Computed values

HSE06 run on LaLu2TaO7 (Cmcm), Nb substituting for Ta, 1 in 4 finished: calculated max. energy gap near EF = 4.786 eV, calculated energy gap between occupied and unoccupied states = 4.786 eV
HISS run on Sb4STe5, neutral vacant Te site (site 5 of 5) in a sheet, supercell size: 20 atoms finished: calculated max. energy gap near EF = 0.468 eV, calculated energy gap between occupied and unoccupied states = 0.468 eV
GW (G0W0@r²SCAN) run on monoclinic Li4SeO5 (C2/c), Se-site S, 1 of 4 replaced finished: calculated max. energy gap near EF = 6.003 eV, calculated energy gap between occupied and unoccupied states = 6.003 eV
r²SCAN+rVV10 run on GeO2 (Ima2), neutral Cu interstitial, 36-atom cell finished: calculated max. energy gap near EF = 1.241 eV, calculated energy gap between occupied and unoccupied states = 0.000 eV [experiment: undoped GeO2 (rutile, P42/mnm): optical gap 5.35 eV (direct-allowed transition)]